First-principles data

formula	space group	functional	result
N<sub>2</sub>H<sub>8</sub>S<sub>2</sub>O<sub>5</sub>	#1	r2SCAN+D4	theoretical density 1.79 g/cm³; energy relative to competing phases 160 meV/atom
LiBS<sub>3</sub>	#41	DFT (r2SCAN)	atomic volume 20.0 A^3/atom
SrAu3	P63/mmc	DFT-PBE	atomic volume 23.7 A^3/atom
NaBiFe<sub>2</sub>O<sub>5</sub>	#123	r2SCAN+U	theoretical density 6.12 g/cm³; energy relative to competing phases 56 meV/atom
K2TiO3	Cmcm	DFT (r2SCAN)	magnetic moment 0.00 μ_B/atom
TiMn<sub>2</sub>Ni<sub>3</sub>Sb<sub>3</sub>	#44	r2SCAN+rVV10	theoretical density 7.56 g/cm³; energy relative to competing phases -14 meV/atom; cohesive energy per atom 4.37 eV per atom; density of states at the Fermi level 0.22 per eV per atom
VFeH	#51	DFT (r2SCAN)	theoretical density 6.66 g/cm³; energy relative to competing phases 139 meV/atom; cohesive energy per atom 3.96 eV per atom; density of states at the Fermi level 0.45 per eV per atom
TlHgSeS	#5	DFT (r2SCAN)	ion-clamped dielectric constant (r²SCAN) 7.75